Compound & Theory & Result \\
\hline
oxygen adlayer on Ru(0001) with the second metal layer replaced by Co & PET-MAD (a learned potential) & adsorption energy of atomic oxygen at 1/4 monolayer coverage -3.89 eV; differential O adsorption energy from 1/4 to 1/2 ML -3.38 eV; ΔE$_{ads}$(O, 1/2 → 1 ML) -2.61 eV; perpendicular O vibrational frequency at 1/4 ML 519 cm⁻¹ \\
oxygen left on a one-atom-thick platinum overlayer on the (111) face of iridium by an exposure of 300 L to O$_2$ at 250 K & r²SCAN (VASP) & differential adsorption energy of atomic oxygen at the coverage reached -0.727 eV; adsorption energy averaged over all adsorbed O atoms -0.66 eV \\
substitutional C on Si site 1 (1 Ti and 4 Si neighbours) in plane 1 of the a-Ti$_{0.50}$Si$_{0.50}$/Si contact (wide sample 10) & r²SCAN (VASP, relaxed) & segregation energy relative to the bulk -0.405 eV; electron Schottky barrier shift Δφ$_{Bn}$ 0.0235 eV; dopant-induced volume change -11.3 Å3 \\
O$_2$ on Pt(111) precovered with 1/2 ML O & PET-MAD (a learned potential) & O$_2$ dissociation activation energy E$_a$ 0.00 eV; reaction energy for dissociative O$_2$ adsorption -1.42 eV \\
Mo Σ7(123) GB + V_Mo (loose site) + V_Mo (tight site) & r2SCAN & mean segregation energy ΔE$_{seg}$ per point defect -3.04 eV; grain boundary energy 2.02 J/m²; excess volume per unit area 0.256 Å; RA 0.7224 fΩ m² \\
insertion of GaH into the H$_3$Sn–NH$_2$ bond & CCSD(T) (Psi4, basis: jun-cc-pV(T+d)Z) & binding energy (BE) of the intermediate complex 48.88 kJ/mol; barrier to insertion 3.36 kJ/mol; net energy change from reactants to products -165.23 kJ/mol \\
O adsorbed on monolayer Pt on Ag/Pd(111) & BEEF-vdW (Quantum ESPRESSO) & adsorption energy of atomic oxygen at 1/4 monolayer coverage -0.906 eV; differential O adsorption energy from 1/4 to 1/2 ML -0.119 eV; ΔE$_{ads}$(O, 1/2 → 1 ML) 1.04 eV; Φ(1/4 ML) − Φ(clean) -0.07 eV \\
As for Ge in the film (site 7, with 8 Ti and 1 Si as neighbours) at a contact of amorphous Ti0.62(Si,Ge)0.38 on Si0.5Ge0.5, sample 1 & r²SCAN (VASP, relaxed) & segregation energy relative to the bulk -1.37 eV; electron Schottky barrier shift Δφ$_{Bn}$ 0.0112 eV; dopant-induced volume change -0.729 Å3 \\
the insertion of In(CH3) into H3Sn-SnH3 & MP2 (PySCF) & barrier to insertion 67.42 kJ/mol; net energy change from reactants to products -74.63 kJ/mol; S–T gap of the attacking species 200.55 kJ/mol \\
S-segregated Σ3(112) Cu GB (2-fold cell, interstitial site 1) & PET-MAD (a learned potential) & mean segregation energy ΔE$_{seg}$ per point defect -0.262 eV; grain boundary energy 0.521 J/m²; excess volume per unit area 0.731 Å \\
oxygen adlayer on Al(111) with the second metal layer replaced by Mo & the mean of r²SCAN and BEEF-vdW & adsorption energy of atomic oxygen at 1/4 monolayer coverage -4.18 eV; differential O adsorption energy from 1/4 to 1/2 ML -4.46 eV; ΔE$_{ads}$(O, 1/2 → 1 ML) -5.19 eV; Φ(1/4 ML) − Φ(clean) 0.05 eV; perpendicular O vibrational frequency at 1/4 ML 375 cm⁻¹; energy cost of switching the first and second atomic layers with O on the surface 0.99 eV/atom \\
atomic oxygen on the Rh–Rh–Os(0001) surface & the mean of r²SCAN and BEEF-vdW & adsorption energy of atomic oxygen at 1/4 monolayer coverage -2.21 eV; differential O adsorption energy from 1/4 to 1/2 ML -1.54 eV; ΔE$_{ads}$(O, 1/2 → 1 ML) -0.881 eV; energy cost of switching the first and second atomic layers with O on the surface 0.00 eV/atom \\
insertion of Al(OH) into the H$_3$C–SiH$_3$ bond & CCSD(T) at the basis limit & barrier to insertion 176.84 kJ/mol; net energy change from reactants to products -68.50 kJ/mol; S–T gap of the attacking species 295.92 kJ/mol \\
In substituting for Si in plane 3 (site 2, 4 Si neighbors) at the a-Ti$_{0.50}$Si$_{0.50}$/Si interface, sample 10 & a tunnelling model on r²SCAN (VASP, relaxed) & decimal logarithm of the specific contact resistivity in ohm cm² -9.03 \\
a Σ5(210) grain boundary in Cu, second form, with its roomy atom taken out & PET-MAD (a learned potential) & mean segregation energy ΔE$_{seg}$ per point defect -1.33 eV; grain boundary energy 0.978 J/m²; excess volume per unit area 0.338 Å \\
oxygen on Al(111) at +2% strain & HSE06 (VASP) & adsorption energy of atomic oxygen at 1/4 monolayer coverage -4.21 eV; differential O adsorption energy from 1/4 to 1/2 ML -4.79 eV; Φ(1/4 ML) − Φ(clean) 0.23 eV \\
single O hop via Si⁰-Si²⁺-O (Si(001)/SiO$_2$ interface, model B, entry #70, r(Si-Si) = 2.42 Å, θ(Si-O-Si) = 168°) & PET-MAD (a learned potential) & energy difference for the hop (final minus initial) 5.31 eV; diffusion barrier 5.65 eV \\
P substituting for Si in plane 3 (site 1, 4 Si neighbors) at the a-Co$_{0.50}$Si$_{0.50}$/Si interface, sample 3 & r²SCAN (VASP, relaxed, k points: 4) & segregation energy relative to the bulk -0.727 eV; electron Schottky barrier shift Δφ$_{Bn}$ -0.530 eV; dopant-induced volume change -1.91 Å3 \\
Ga for Ge in the film (site 1, with 5 Ti and 1 Ge as neighbours) at a contact of amorphous Ti0.50(Si,Ge)0.50 on Si0.5Ge0.5, sample 13 & r²SCAN (VASP, relaxed) & segregation energy relative to the bulk -0.609 eV; electron Schottky barrier shift Δφ$_{Bn}$ -0.0954 eV; dopant-induced volume change -1.95 Å3 \\
substitutional aluminum impurity at the a-Ti$_{0.50}$(Si,Ge)0.50-on-Si$_{0.5}$Ge$_{0.5}$ contact (sample 2, atomic plane 5, Si site 1, first shell of 2 Ge and 2 Si) & HSE06 with spin–orbit coupling & segregation energy relative to the bulk -0.518 eV; electron Schottky barrier shift Δφ$_{Bn}$ 0.932 eV \\
O/V(110) (ε = -4.9%) & the mean of r²SCAN and BEEF-vdW & adsorption energy of atomic oxygen at 1/4 monolayer coverage -4.92 eV; differential O adsorption energy from 1/4 to 1/2 ML -4.01 eV; ΔE$_{ads}$(O, 1/2 → 1 ML) -2.87 eV; energy cost of switching the first and second atomic layers with O on the surface 0.00 eV/atom \\
fluorine migrating along the Si(0)-Si(III)-O linkage at the interface between (111) silicon and SiO$_2$ (model A, entry 45, 2.36 Å Si-Si bond, 141° Si-O-Si angle, total charge -1) & HSE06 (CP2K, on relaxed structures) & energy difference for the hop (final minus initial) -1.41 eV; diffusion barrier 0 eV \\
B hopping along O-Si⁴⁺-O at a thick Si(001)/SiO2 interface, model F (around 3: Si-O-Si 122° and 130°) at +4.0% strain & r²SCAN (CP2K, on a learned potential's structure) & E$_f$ (relative to the atom in c-Si) 3.29 eV; energy difference for the hop (final minus initial) -1.67 eV \\
interstitial B in the amorphous film of an a-Ti$_{0.50}$Si$_{0.50}$/Si contact (site 3, 1 Ti and 2 Si neighbors, sample 6) & a tunnelling model on r²SCAN (VASP, unrelaxed) & decimal logarithm of the specific contact resistivity in ohm cm² -8.71 \\
Σ11(113) Cu GB with C inserted interstitially at position 1 & PET-MAD (a learned potential) & mean segregation energy ΔE$_{seg}$ per point defect -0.0312 eV; grain boundary energy 0.297 J/m²; excess volume per unit area 0.440 Å \\
Cu Σ11(113) GB with B and H co-segregated to interstitial sites 1 and 2 respectively & PET-MAD (a learned potential, grain ang: 18, relaxed ang: 12) & mean segregation energy ΔE$_{seg}$ per point defect -0.376 eV; grain boundary energy -0.794 J/m²; excess volume per unit area 0.680 Å \\
S hopping along O-Si⁴⁺-O in amorphous SiO2, model G (around 60: Si-O-Si 130° and 148°) at +3.0% strain & PET-MAD (a learned potential) & energy difference for the hop (final minus initial) -2.08 eV; diffusion barrier 0.178 eV \\
a (10-11) grain boundary in Ru with S in hole 1 and S for its tight atom & PET-MAD (a learned potential) & mean segregation energy ΔE$_{seg}$ per point defect -0.394 eV; grain boundary energy -0.56 J/m²; excess volume per unit area 2.26 Å \\
In impurity occupying Si site 1 in atomic plane 1 of an amorphous Ti$_{0.50}$(Si,Ge)0.50 contact to Si$_{0.5}$Ge$_{0.5}$ (sample 17, neighbouring atoms: 1 Ti, 1 Ge and 3 Si) & HSE06 with spin–orbit coupling & segregation energy relative to the bulk -1.02 eV; electron Schottky barrier shift Δφ$_{Bn}$ 0.152 eV \\
Ar migration along O-Si⁴⁺-O at the Si(111)/SiO$_2$ interface under -2.4% strain (model A, around site 7, Si-O-Si angles 131° and 127°) & PET-MAD (a learned potential) & E$_f$ (relative to the atom in c-Si) -6.51 eV; energy difference for the hop (final minus initial) 0.708 eV \\
Σ11(113) copper grain boundary containing interstitial oxygen at position 1 in a 3-fold supercell & PET-MAD (a learned potential, grain ang: 19, relaxed ang: 14) & mean segregation energy ΔE$_{seg}$ per point defect -0.676 eV; grain boundary energy 0.00591 J/m²; excess volume per unit area 0.309 Å \\
Mo Σ5(310) GB with interstitial P (site 1) and substitutional Cl (large-volume site) & PET-MAD (a learned potential) & mean segregation energy ΔE$_{seg}$ per point defect -1.74 eV; grain boundary energy -1.90 J/m²; excess volume per unit area 1.82 Å \\